formula & symmetry & functional & r2SCAN+U volume at 300 K including vibrational effects [Å3/atom] \\
\hline
Mg$_{2}$Pd$_{3}$Ti$_{2}$O$_{12}$ & P$\bar{1}$, no. 2 & r2SCAN+U, at 300 K with vibrations & 11.21 \\
LuCuO$_{3}$ & Pnma, no. 62 & r2SCAN+U, at 300 K with vibrations & 10.98 \\